Calculated properties

With HSE06 ΔSCF on r²SCAN geometries, we obtain for La incorporated on the Sr sublattice (La_{Sr}) in antiferrodistortive strontium titanium oxide (charge +1, atom: Sr with 12 O at 2.64 to 2.90 Å, 3.9 Å from the defect) (remark: such values missed their lab check, which had only other elements) a change in strontium 3d binding energy from its perfect-crystal value of -0.07 eV.